Computed values

- a rearranged form of α-cristobalite SiO2(101) with NH2, after replacing 0.6 NH2 per nm² by F, 1.63 nm² cell: r2SCAN+rVV10 (remark: the surface is metastable, as it has a lower form) HOMO level of the slab's upper half relative to vacuum -5.82 eV, conduction band minimum of the slab's upper half relative to vacuum -0.57 eV
- HBr/a-Al<sub>2</sub>O<sub>3</sub> (coverage 0.9 nm⁻², clean starting surface), 1.11 nm² supercell: HSE06//r2SCAN+rVV10 (remark: a rebuilt layer, which a real surface needn't reach; one patch of a glass that a learned potential made) HOMO level of the slab's upper half relative to vacuum -7.71 eV, conduction band minimum of the slab's upper half relative to vacuum -2.89 eV